Computed values

1. LaVO₄(1 1 8) [I4₁/a, #88]: r²SCAN (remark: perhaps lowered by a distortion) surface energy 0.83 J/m²
2. LiTaIrGa [F4̄3m, #216]: evGW0 from r²SCAN least direct gap by evGW0 1.97 eV